First-principles data

r2SCAN predicts that tetragonal GaCuMg4 in I422 (at 2 gigapascals) has a reflectance (589 nm) of 79.20 %, a n at 589 nm of 1.721, an extinction coefficient k at 589 nm of 5.069, a n at 193 nm of 0.364 and an extinction coefficient k at 193 nm of 1.714.
rev-vdW-DF2 predicts that trigonal Zr4S2Se5Te in P3m1 has a reflectance (589 nm) of 46.82 %, a n at 589 nm of 2.886, an extinction coefficient k at 589 nm of 2.570, a n at 193 nm of 1.658 and an extinction coefficient k at 193 nm of 1.984.
PBEsol predicts that VGe2 in Fddd has a reflectance (589 nm) of 47.87 %, a n at 589 nm of 4.241, an extinction coefficient k at 589 nm of 2.253, a n at 193 nm of 1.363 and an extinction coefficient k at 193 nm of 3.336.
r2SCAN predicts that tetragonal Pt4Sr2Si3 in I-4m2 (-3% (100) biaxial strain) (remark: doubtful: the k-mesh, or the interpolation on it, may be too coarse) has a reflectance (589 nm) of 47.48 %, a n at 589 nm of 2.423 and an extinction coefficient k at 589 nm of 2.596.
PBEsol gives tetragonal ZrTiCN in P4mm (remark: doubtful: two programs disagree under PBEsol) a reflectance (589 nm) of 32.04 % and an extinction coefficient k at 589 nm of 1.591.
SCAN predicts that orthorhombic V2NbC in Cmcm has a reflectance (589 nm) of 53.88 %, a n at 589 nm of 4.029, an extinction coefficient k at 589 nm of 3.107, a n at 193 nm of 1.628 and an extinction coefficient k at 193 nm of 2.588.
HLE17 gives hexagonal In5AlN5As in P-6m2 a reflectance (589 nm) of 31.07 %, a n at 589 nm of 3.260, an extinction coefficient k at 589 nm of 0.876, a n at 193 nm of 1.866 and an extinction coefficient k at 193 nm of 1.864.
rev-vdW-DF2 gives tetragonal PICl6 in P-421m (at 2 gigapascals) a reflectance (589 nm) of 18.62 %, a n at 589 nm of 2.518, an extinction coefficient k at 589 nm of 0.024, a n at 193 nm of 1.941 and an extinction coefficient k at 193 nm of 0.814.
PBEsol predicts that hexagonal AlZr6Si in P-6m2 has a reflectance (589 nm) of 57.94 %, a n at 589 nm of 3.437, an extinction coefficient k at 589 nm of 3.606, a n at 193 nm of 1.444 and an extinction coefficient k at 193 nm of 2.514.
r2SCAN gives tetragonal MgZnSiAl2 in I4mm (+3% [110] uniaxial strain, lateral dimensions fixed) a reflectance (589 nm) of 56.72 %, a n at 589 nm of 5.480, an extinction coefficient k at 589 nm of 2.943 and an extinction coefficient k at 193 nm of 2.224.
r²SCAN+rVV10 gives orthorhombic SnC6Si in Amm2 (+2% [010] uniaxial strain, lateral dimensions fixed) (remark: doubtful: the k-mesh, or the interpolation on it, may be too coarse) a reflectance (589 nm) of 12.31 %, a n at 589 nm of 1.469 and an extinction coefficient k at 589 nm of 0.778.
optPBE-vdW predicts that tetragonal Ga5FeTa in P4/mmm (under biaxial strain of -2.25% in the (001) plane, other dimensions fixed) has a reflectance (589 nm) of 51.48 %, a n at 589 nm of 3.347, an extinction coefficient k at 589 nm of 2.949, a n at 193 nm of 1.478 and an extinction coefficient k at 193 nm of 3.173.
SOGGA predicts that cubic Y4P3Bi in Pm-3m (at 2 gigapascals) has a reflectance (589 nm) of 37.97 %, a n at 589 nm of 3.084, an extinction coefficient k at 589 nm of 1.791, a n at 193 nm of 1.696 and an extinction coefficient k at 193 nm of 2.090.